DFT results

compound; symmetry; functional; result
RhPd4Pt3; Pmm2; r²SCAN; "sizes of spin moments (with spin-orbit coupling, Rh) 1.06 μB; net spin moment (with spin-orbit coupling) 2.92 μB per formula unit"
C17H15CuNO4; P-1; r2SCAN+rVV10; "energy above hull 166 meV/atom; cohesive energy 5.15 eV/atom; density 1.66 g/cm³"
Zr4Sn2CN; P-3m1; r²SCAN; mean interband ε2 from 800 to 2500 nm 28
Ni2VAl; Fm-3m; r²SCAN; "mean Bader basin volume (Ni) 15.7 Å³; mean Bader basin volume (V) 9.8 Å³; mean Bader basin volume (Al) 6.2 Å³"
PdAgGa4; Fddd; r²SCAN; "shear modulus 20.0 GPa; Young's modulus 54.7 GPa; Poisson ratio 0.37; density 7.70 g/cm³; hydrostatic bulk modulus 57.1 GPa; universal anisotropy index 4.3"
BaMg2Si2O7; C2/c; r²SCAN; "elastic constant (C11) 98.1 GPa; elastic constant (C12) 27.4 GPa; elastic constant (C13) 58.3 GPa; elastic constant (C22) 124 GPa; elastic constant (C23) 56.8 GPa; elastic constant (C33) 140 GPa"
Ti5NbRh4; P4/mmm; r²SCAN; "nearest neighbours (Ti–Rh) 2.65 Å; nearest neighbours (Ti–Nb) 2.77 Å"
Y3Ni2In4; P-6; r²SCAN; "reflectance (450 nm) 50 %; reflectance (550 nm) 54 %; reflectance (633 nm) 56 %; reflectance (650 nm) 55 %"
RbMg2Cd2As3; R-3m; r2SCAN+rVV10; mean electron mass 0.09 electron masses
Zn2AlO2N; Cmc21; r²SCAN; "electrons per atom (filled shells, Zn 3d) 9.9; band centre from the valence band top (filled shells, Zn 3d) -4.75 eV; electrons per atom (filled shells, Al 3p) 0.8; band centre from the valence band top (filled shells, Al 3p) -3.67 eV; electrons per atom (filled shells, O 2p) 5.3; band centre from the valence band top (filled shells, O 2p) -3.48 eV"
Sc3Au2Ga; P4/mmm; r²SCAN; "nearest neighbours (Sc–Au) 2.89 Å; nearest neighbours (Sc–Ga) 2.91 Å"
Cs5As2Br12; R-3m; r2SCAN+rVV10; "field gradient Vzz (As) -0.36 ×10²¹ V/m²; field gradient's asymmetry (As) 0.00; quadrupole coupling size (As) 2.72 MHz; highest NQR line (As) 1.36 MHz"
ZnNiTiO4; P4122; r2SCAN+U; "mean Bader charge (Zn) 1.36 e; mean Bader charge (Ni) 1.31 e; mean Bader charge (Ti) 2.38 e; mean Bader charge (O) -1.26 e"
CsAg2CuS2; C2/m; r2SCAN+rVV10; "electron mass (along b) 0.39 m_e; electron mass (at 13° from [10−1]) 0.44 m_e; electron mass (at 12° from [101]) 1.7 m_e"
CsMnPO3F3; C2221; r2SCAN+U; "electrons per atom (filled shells, O 2p) 5.1; band centre from the valence band top (filled shells, O 2p) -3.58 eV; electrons per atom (filled shells, F 2p) 5.6; band centre from the valence band top (filled shells, F 2p) -4.21 eV"
NiCm6Si2S14; P3; r²SCAN; "sizes of spin moments (with spin-orbit coupling, Ni) 1.40 μB; sizes of spin moments (with spin-orbit coupling, Cm) 6.52 μB"
YPdPtAl; P63mc; r²SCAN; "unscreened plasma energy of free electrons 4.75 eV; least unscreened plasma energy over polarisations 4.02 eV; lowest plasmon 13.02 eV; plasmonic quality −ε1/ε2 at 633 nm 0.66; sunlight absorbed by an opaque piece 37 %; daylight through a 10 nm film 46 %"
TiMnNi2Pt2Al2; P-4m2; r²SCAN; "log moment slope with log volume 0.95; hydrostatic bulk modulus 179 GPa"
OsSi2; Cmce; r²SCAN; cohesive energy with spin-orbit coupling 6.16 eV/atom
Cu3(OH)2F4; P21/c; r²SCAN; site moments (O) 0.03 μB
Ca2MgPt3Ga4; P-4m2; r²SCAN; "interband ε2 (0.5 eV) 100; interband ε2 (0.75 eV) 48; interband ε2 (1 eV) 34; interband ε2 (1.25 eV) 30; interband ε2 (1.5 eV) 20; interband ε2 (2 eV) 12"
MoBrCl3; P-1; r2SCAN+U+rVV10 shifted to the HSE06 gap; "refractive index at 589 nm (at 34° from c) 2.12; refractive index at 589 nm (at 38° from b) 2.89; refractive index at 589 nm (at 52° from a) 3.45"
Li3Ni2Co2O8; P-1; r2SCAN+U; "electron density of states mass 6.2 m_e; effective density of conduction states at 300 K 3.8e+20 per cm³; distance to the next conduction band of its spin 0.02 eV; distance to the conduction bottom of the other spin 0.30 eV; hole mass 1.4 m_e; hole density of states mass 1.0 m_e"
CsSc(SeO3)2; Pnma; r²SCAN; density 4.12 g/cm³
Mg5InAl2; I4/mcm; r²SCAN; "colour CIELAB (L*) 93; colour CIELAB (a*) 0.00; colour CIELAB (b*) 1; colour CIELAB (C*) 1"
Ba3Zn4; Cmcm; r²SCAN; "width of hyperbolic range 0.00 eV; mean interband ε2 from 800 to 2500 nm 39"
Ni3RhCu2; C2/c; r²SCAN; "site moments (Rh) 0.42 μB; site moments (Cu) 0.05 μB"
V4Mn3Ni; Pmmm; r²SCAN; "reflectance (450 nm) 50 %; reflectance (550 nm) 49 %; reflectance (633 nm) 51 %; reflectance (650 nm) 52 %"
Ti6VBi2; P-62m; r²SCAN; "nearest neighbours (Ti–V) 2.51 Å; nearest neighbours (Ti–Bi) 2.90 Å"
CaLaIrO6; P-31c; r²SCAN; net moment 0.22 μB per atom
La3Pd20Si6; Fm-3m; r²SCAN; volume 16.3 Å³ per atom
RbGdBeF6; P21/m; HSE06; computed least direct gap 9.73 eV